Computed values

crystal, space group, case, theory, maximum first-shell Sb–neighbour separation r_max [Å], relative change in the (100) interplanar spacing [%]
monoclinic LaY₃Sb₂Se₂, Pm, -0.5% biaxial strain parallel to (100), r²SCAN, 3.143, 0.509